HfW2TiO8 (space group Pmmm), -1.6% biaxial strain in the (010) plane by DFT (r2SCAN) => mean atomic volume 11.1 A^3/atom
NaAg2PS4 (space group I-4) by PBE+D4 => relative energy vs. I-42m ordering 46.94 meV per atom
D019 AlTi3, (0001) in-plane biaxial strain of -2.25% by DFT (PBE) => energy relative to the unstrained structure 14.76 meV per atom, ⟨σ∥⟩ (tension positive) -5.877 GPa
Zr2Ru3N5 (space group R-3m, no. 166) by DFT-LDA => mean atomic volume 10.0 A^3/atom
Sn2Au2CuAg (space group Immm, no. 71), (010) in-plane biaxial strain of +1% by PET-OMAD-S (machine-learned potential) => mean atomic volume 18.9 A^3/atom
In4Sb3P (space group P-43m, no. 215), -1.5% strain applied along the [110] axis by DFT-LDA => lowest optical phonon frequency at Γ (imaginary shown as negative) 40.06 1/cm
NaBiO2 (space group R-3m) by HSE06@PBE => calculated Eg (direct) 2.819 eV
delafossite CoPtO2 by DFT (PBEsol) (remark: doubtful) => average DOS within approximately ±0.2 eV of the Fermi level 0.148 states/eV per atom
InAlAsSb (space group Pmm2, no. 25) by GW (G0W0 from PBEsol) => calculated bandgap energy 0.71 eV
rhombohedral NbNaO3 (space group R3c, no. 161) by DFT (r2SCAN) => calculated bandgap energy 3.33 eV [measured: NbNaO3 (Pbcm): band gap = 3.4 eV (approximate typical value)]
SnSrS3 (space group R3m, no. 160) by HSE06@PBE => calculated bandgap energy 0.67 eV
AlBi2Pd3I2 (space group I-4m2, no. 119), at 3 GPa by PBE+D3(BJ) => mean atomic volume 23.2 A^3/atom
ZnMg3O4 (space group Pmmm, no. 47), -3% axial strain along [100] at fixed cross-section by PET-MAD-S 1.6 (machine-learned potential) => energy relative to the unstrained structure 9.470 meV per atom, uniaxial stress (+ tensile, − compressive) -11.12 GPa
CuAlCr4S8 (space group F-43m), -0.75% biaxial strain in the (001) plane by DFT (r2SCAN) => net spin moment 0.86 μB/atom
MgP2Cr2O10 (space group P1, no. 1) by DFT (PBE) => mean atomic volume 11.3 A^3/atom
AlGa3As4 (space group Cm, no. 8), (001) in-plane biaxial strain of -1% by MACE-MPA-0 (machine-learned potential) (remark: without LO-TO splitting) => highest phonon wavenumber at q = 0 (without LO–TO splitting) 337 1/cm